DFT results

## dissociation of adsorbed Ni(CH$_2$CHCH$_2$)$_2$ into adsorbed Ni(CH$_2$CHCH$_2$)(CH$_2$CHCH) and H on Ni/Si-terminated NiSi(111) with 7.8 preadsorbed Ni atoms per nm², slab area 1.16 × 10⁻¹⁴ cm² per cell
rev-vdW-DF2 results
remark: this method missed its lab check on clean surfaces' barriers; the barrier may be far too high, as the path may not begin at the reactant's lowest pose; a lower path, on which other bonds change too, may exist
apparent activation energy relative to the gas-phase reactant: -2.79 eV

## reaction Mo(PhEt)2* → Mo(cyclo[C(CHCH3)CHCHCHCHCH])(PhEt)* + H* on Mo(321) precovered with 0.6 PhEt per nm², 1.67 nm² cell, PhEt: ethylbenzene
optB88-vdW//rev-vdW-DF2 results
remark: the same calculation in rev-vdW-DF2 missed its lab check on clean surfaces' barriers; any barrier to entering the layer is left out
apparent activation energy relative to the gas-phase reactant: -4.75 eV

## surface reaction CH$_3$CH(CH$_3$)OH(ad) → CH$_3$CH(CH$_2$)OH(ad) + H(ad) on ethylbenzene-modified Ru(0001) (1.3 molecules nm⁻²), 1.59 nm² cell, PhEt: ethylbenzene
RPBE//rev-vdW-DF2 results
remark: any barrier to entering the layer is left out
apparent activation energy relative to the gas-phase reactant: 1.14 eV

## reaction Ni(iPr-dad)2* → Ni(CH3CH(CH3)NCHCHNC(CH3)CH3)(iPr-dad)* + H* on Al/Ni-terminated NiAl(110) precovered with 1.8 CH3CH(CH2)CH3 per nm², 1.64 nm² cell, iPr-dad: 1,4-diisopropyl-1,4-diazabutadiene
rev-vdW-DF2 results
remark: this method missed its lab check on clean surfaces' barriers; any barrier to entering the layer is left out
apparent activation energy relative to the gas-phase reactant: -0.35 eV

## elementary step *HCOOH → *HCOO + *H on Ir(211) in the presence of 1.6 adsorbed MeCp per nm², slab area 1.82 × 10⁻¹⁴ cm² per cell
optB88-vdW//rev-vdW-DF2 results
remark: the same calculation in rev-vdW-DF2 missed its lab check on clean surfaces' barriers; any barrier to entering the layer is left out
apparent activation energy relative to the gas-phase reactant: -0.94 eV

## reaction Rh(Me-amd)(CO)2* → Rh(Me-amd)(CO)* + CO* on Rh(111) precovered with 6.4 CH3 per nm², 1.57 nm² cell, Me-amd: N,N'-dimethylacetamidinate
r2SCAN+rVV10//rev-vdW-DF2 results
remark: the same calculation in rev-vdW-DF2 missed its lab check on clean surfaces' barriers; the saddle has no imaginary mode on a rigid slab; any barrier to entering the layer is left out; the slab's lower magnetic state isn't used
apparent activation energy relative to the gas-phase reactant: -2.80 eV

## Si$_3$H$_8$(ads) → SiH$_3$SiH$_2$(ads) + SiH$_3$(ads) on NbSi$_2$(10$\bar{1}$2) (Si termination, Cl precoverage 9.1 nm⁻²), slab area 1.53 × 10⁻¹⁴ cm² per cell
optB88-vdW//rev-vdW-DF2 results
remark: the same calculation in rev-vdW-DF2 missed its lab check on clean surfaces' barriers; the layer has a lower arrangement that the search missed; the surface itself rearranges; the layer rearranges into a higher form than its reference, and a lower one may exist; the search may have missed a lower arrangement of the layer; may include a further rebuilding of the surface; getting through the layer probably has a higher barrier; only an estimate, as no saddle converged
apparent activation energy relative to the gas-phase reactant: 1.25 eV

## the reaction SiH3Cl* → SiH3* + Cl* on Si-terminated MnP-type RhSi(011) (axes b < a < c) precovered with 10.1 F per nm², 1.58 nm² cell
r2SCAN+rVV10//rev-vdW-DF2 results
remark: the same calculation in rev-vdW-DF2 missed its lab check on clean surfaces' barriers; the layer has a lower arrangement that the search missed; the barrier may be too high, as the path starts above the reactants' lowest state; the surface itself rearranges; counts from the reactant's rearranged layer; the top may be too high, as its layer is in a higher form than the reactant's; may include a further rebuilding of the surface; a lower path, on which other bonds change too, may exist; DFT didn't follow the whole path
apparent activation energy relative to the gas-phase reactant: 2.82 eV

## SiH$_2$I$_2$* dissociation into SiHI$_2$* and H* on the Si-terminated (112) surface of tetragonal MoSi$_2$ with 5.6 preadsorbed I atoms per nm², slab area 1.24 × 10⁻¹⁴ cm² per cell
rev-vdW-DF2 results
remark: this method missed its lab check on clean surfaces' barriers; the barrier may be far too high, as the path may not begin at the reactant's lowest pose; the surface itself rearranges; the layer rearranges into a higher form than its reference, and a lower one may exist; the search may have missed a lower arrangement of the layer
apparent activation energy relative to the gas-phase reactant: 0.97 eV

## SiH$_4$* dissociation into SiH$_3$* and H* on the Si-terminated (112) surface of tetragonal WSi$_2$ with 8.0 preadsorbed Cl atoms per nm², slab area 1.24 × 10⁻¹⁴ cm² per cell
r2SCAN+rVV10//rev-vdW-DF2 results
remark: the same calculation in rev-vdW-DF2 missed its lab check on clean surfaces' barriers; the layer has a lower arrangement that the search missed; the surface itself rearranges; counts from the reactant's rearranged layer; may include a further rebuilding of the surface
apparent activation energy relative to the gas-phase reactant: 1.41 eV
ΔE$_a$,app (covered − clean), with gas-phase reference states: 1.27 eV

## reaction Ti(CH3CH(CH3)O)4* → Ti(CH3CH(CH3)O)3(CH3C(CH3)O)* + H* on Si-terminated C54-TiSi2(111) precovered with 7.7 CH3 per nm², slab area 1.82 × 10⁻¹⁴ cm² per cell
optB88-vdW//rev-vdW-DF2 results
remark: the same calculation in rev-vdW-DF2 missed its lab check on clean surfaces' barriers; the surface itself rearranges; a lower path may have been missed
apparent activation energy relative to the gas-phase reactant: 0.98 eV

## the reaction Sc(Me-amd)Cp2* → ScCp2* + Me-amd* on Al/Sc-terminated Al3Sc(111) precovered with 10.3 Sc per nm², 2.03 nm² cell, Me-amd: N,N'-dimethylacetamidinate
rev-vdW-DF2 results
remark: this method missed its lab check on clean surfaces' barriers; the barrier may be far too high, as the path may not begin at the reactant's lowest pose
apparent activation energy relative to the gas-phase reactant: -3.06 eV